First-principles data

amorphous InGaZnO4, Zn atom (neighbours O at 1.97, 2.05, 2.12 and 2.15 Å; H at 1.70 Å; nearest metal Ga at 2.87 Å; 1.7 Å from the defect) at interstitial H (charge -1; as H on metal; nearest metals Zn at 1.7 Å, Ga at 1.9 Å, In at 3.0 Å, In at 3.3 Å and Zn at 3.4 Å) by HSE06 on r²SCAN geometries (remark: such values missed their lab check; a learned potential made the glass; usually not the lowest form at this charge) => nuclear quadrupole coupling constant C_Q of ⁶⁷Zn -13.2 MHz, asymmetry parameter η of the electric field gradient tensor 0.64
amorphous In-Ga-Zn oxide (In:Ga:Zn = 1:3:2), Zn atom (bonded to 4 O; 3.21 Å from the defect) at an O vacancy (charge +2; the missing O was bonded to 2 In and 2 Zn; nearest metals In at 2.0 Å, In at 2.2 Å, Zn at 2.7 Å, Zn at 3.2 Å and Zn at 3.7 Å) by HSE06 on r²SCAN geometries (remark: such values missed their lab check; a learned potential made the glass) => nuclear quadrupole coupling constant C_Q of ⁶⁷Zn 30.9 MHz